Computed values

Calculations on the (Beᵢ–Fe_Ga) defect complex in wurtzite gallium nitride (P6₃mc) (charge +1, spin 2, about Cs symmetry, nucleus: Ga with 4 N at 1.88 to 2.02 Å and 1 Be at 2.27 Å, 3.6 Å from the atom with the most spin, mean of 2 alike) with PBEsol on HSE06 geometries (remark: the isotropic part lacks core polarization) yield a ⁶⁹Ga isotropic hyperfine coupling of 9.17 MHz and a b(⁶⁹Ga) (axial hf term, A∥ = a + 2b) of 0.85 MHz. Calculations on Li on Ga's site in β-Ga2O3 (C2/m) (charge 0, spin 1, on the Ga site with 4 O at a mean 1.84 Å, about C1 symmetry, nucleus: Ga with 6 O at 1.93 to 2.06 Å, 2.02 Å from the atom with the most spin, mean of 2 alike) with DD-PBE0 on HSE06 geometries (remark: the isotropic part lacks core polarization) yield a ⁶⁹Ga isotropic hyperfine coupling of -32.2 MHz and a b(⁶⁹Ga) (axial hf term, A∥ = a + 2b) of -0.41 MHz.